Simulation summary

compound; symmetry; system; functional; remark; result
α-Al2O3; -; nitrogen interstitial (N_i), net spin 0 μB at charge +3 and 1 μB at charge +2; HISS; "the same atoms are lower as another defect; this method missed its lab check"; "(2+/3+) defect level above the top of the valence band 1.97 eV; (2+/3+) defect level below the bottom of the conduction band 7.48 eV"
bare TiN(100) surface; -; "surface Ti atom (bonded to 5 N, and to Cl of the adsorbate; 0.1 Å above the adsorbate-free surface's top heavy atom) beside the adsorbed product of the step TiCl4 → TiCl3* + Cl*, coverage 0.86 per nm²"; r2SCAN ΔSCF on r2SCAN+rVV10 geometries; "its lab check passed, but had no case like this; not fully relaxed in its magnetic state; the product may have lower forms"; "XPS chemical shift of Ti 2p3/2 from the substrate component 0.59 eV; initial-state contribution to the Ti 2p3/2 core-level shift relative to the substrate peak 0.62 eV; Ti 2p3/2 final-state shift vs. the substrate line -0.03 eV"
gaseous W(C2Me2)(CO)5⁻; -; doublet, in loosely held pieces, anion of: (2-butyne)pentacarbonyltungsten; ωB97X-D3(BJ); -; ZPE correction 3.424 eV
Ru(acac)2(CO)2 adsorbed on Ru(0001) precovered with 15.7 Zn per nm²; -; 1.59 nm² cell, acac: acetylacetonate; optB88-vdW//rev-vdW-DF2; the same calculation in rev-vdW-DF2 missed its lab check on clean surfaces; adsorption energy ΔE_ads (exothermic negative) -0.68 eV
scandium at a Σ3 (110) twist grain boundary in body-centered cubic molybdenum; -; substituting for Mo, 4.75 solute atoms per nm²; PBEsol + Landauer transport; "the same calculation in r2SCAN missed its lab check on pure metals' clean boundaries; the solute hardly binds there; the solute's site lies off the boundary plane; the solute changed the boundary's structure; may not be converged"; "added area-specific resistance vs. the undoped boundary 0.348 fΩ m²; resistance-area product 1.09 fΩ m²; mean electron reflection probability 56.6 %; Landauer conductance per unit area 0.5198 ×10¹⁵ S/m²"
amorphous In-Ga-O with In:Ga = 1:1; -; "O atom (bonded to 3 In; 3.41 Å from the defect) at an O vacancy (charge +2; the missing O was bonded to 3 In and 1 Ga; nearest metals In at 2.1 Å, Ga at 2.2 Å, In at 2.3 Å, In at 2.6 Å and Ga at 3.4 Å)"; r²SCAN; "such values missed their lab check; a learned potential made the glass"; "¹⁷O quadrupole coupling C_Q (eQV_zz/h) 5.37 MHz; ηQ 0.52"
Al3Ir; P63/mmc; free-standing 0.21 nm thick (11-20) film, 1 atomic layer; RPBE on rescaled r2SCAN geometries; "not checked against measurements; partly reconstructed from the ideal cut"; "formation energy per atom relative to the parent bulk crystal at 0 K 1.203 eV per atom; energy relative to bulk, normalised to the nominal surface area (T = 0 K) 1.32 J m⁻²"
diamond cubic Si; -; tellurium–bismuth defect pair (Te_Si–Bi_Si), net spin 0 μB at charge +3 and 1 μB at charge +2; HSE; "one charge is never the lowest (negative U); the pair isn't bound at some charges"; "mass-weighted atomic displacement between the relaxed +3 and +2 charge states 3.67 amu^½ Å; largest atomic displacement between the +3 and +2 charge states 0.26 Å"
cubic GaAs; -; gold dopant on a gallium site (Au_Ga), charge +1, spin 3/2, about C3v symmetry; PBEsol on HSE06 geometries; "the ground state is unsure; not a gapped ground state in this method"; "sum of As atomic spin populations 2.13 electrons; sum of Au atomic spin populations 0.37 electrons; sum of Ga atomic spin populations 0.50 electrons"
the aqueous cleavage of the Si-N bond of Si(NH2)(OH)2-NH2 (a cluster model of silicon nitride) by H3PO4; -; 3 further explicit waters, etchant at 1 mol/L, associative path; ωB97M-V/SMD//B3LYP-D4; "this method missed its lab check; in ωB97M-V/SMD it lies below a neighboring minimum, so is no barrier from that side"; relative Gibbs energy of TS2 (hydrogen transfer, 25 °C, separated reactants as zero) -25.1 kJ/mol
the reaction MoO2Br2* → MoOBr2* + O* on Si-terminated Mo3Si(110) precovered with 14.8 H per nm²; -; 1.35 nm² cell; RPBE//rev-vdW-DF2; "the barrier may be too high, as the path starts above the reactants' lowest state; the layer rearranges into a higher form than its reference, and a lower one may exist"; "saddle-point energy with respect to the gaseous reactant 0.10 eV; ETS(covered) − ETS(clean), both relative to the gas phase 0.72 eV"
reaction NiCp2* → Ni(Cp)* + (Cp)* on Ni/Si-terminated NiSi(111) precovered with 5.2 Cl per nm²; -; 1.54 nm² cell; optB88-vdW//rev-vdW-DF2; "the same calculation in rev-vdW-DF2 missed its lab check on clean surfaces' barriers; the layer rearranges into a higher form than its reference, and a lower one may exist; the search may have missed a lower arrangement of the layer; any barrier to entering the layer is left out; DFT didn't follow the whole path"; saddle-point energy with respect to the gaseous reactant 0.17 eV